DFT results

compound	space group	theory	result	measured
KF	F-43m, no. 216	r2SCAN	density 1.91 g/cm³; cohesive energy 3.65 eV/atom	KF (Fm-3m): cohesive energy 3.77 eV per atom; KF (rock salt, Fm-3m): density 2.526 g/cm³ (X-ray density)
Mg2Hg2TeSe3	C2, no. 5	r²SCAN+rVV10	density 5.84 g/cm³; energy above competing phases 81 meV/atom; cohesive energy 2.73 eV/atom	-
Sr3Sn2Se5	C2/m, no. 12	r²SCAN+rVV10	density 5.07 g/cm³; energy above competing phases 53 meV/atom; cohesive energy 4.20 eV/atom	-
CsNaS	P6_3/mmc, no. 194	rev-vdW-DF2	density 3.28 g/cm³; energy above competing phases 72 meV/atom	-